First-principles data

When ErLaLi2Si2 in #164 is calculated with PBEsol, the density is 5.025 g/cm³, the mean distance to the nearest neighbour is 2.741 Å, the lattice constant a is 4.430 Å, the lattice constant c is 7.314 Å and the mean distance from the Li site to its 3 nearest neighbours is 2.568 Å.